Computed values

Task: estimate the RPBE result for an ordered alloy with B on 1 of 6 Al sites in AlN [P63mc] (wurtzite structure, neutral Al5BN6 cell of symmetry P31m, in tension along [0001], other stresses relaxed) (remark: not checked against measurements; earlier instabilities weren't tested).
Answer: ideal tensile strength (first maximum of the true stress) 25.1 GPa, engineering strain at the peak of the tensile stress–strain curve 8.8 % and relative change in ideal tensile strength (ITS) compared with the undoped material -29.4 %